According to r²SCAN, a H interstitial in h-boron nitride (experimental lattice constants, q = -1) has a net Bader charge of one boron atom located 1.2 Å from the centre of the defect of 2.14 e, an average partial charge from Bader analysis of 4 nitrogen atoms 2.2 Å away from the defect center of -2.21 e, an average partial charge from Bader analysis of 3 boron atoms 2.5 Å away from the defect center of 2.22 e, an average partial charge from Bader analysis of 6 boron atoms 3.0 Å away from the defect center of 2.21 e and a net Bader charge of one nitrogen atom located 3.2 Å from the centre of the defect of -2.22 e.
At the r²SCAN (VASP) level, B on C's site at the single Shockley stacking fault (3,1) on (0001) in SiC in P63mc (4H polytype, Zhdanov numbers counted towards the Si face, charge -1) shows a Bader charge of B at the site nearest the fault plane of -2.6 e, a d_min(B–Si) at the site closest to the fault plane of 1.905 Å, a B off-site displacement (site nearest the fault plane) of 0.00 Å, a QTAIM charge of B at a site remote from the fault of -2.6 e, a shortest nearest-neighbour distance d(B–Si) at a site remote from the fault of 1.906 Å and an off-site shift Δr(B) at a site remote from the fault of 0.01 Å.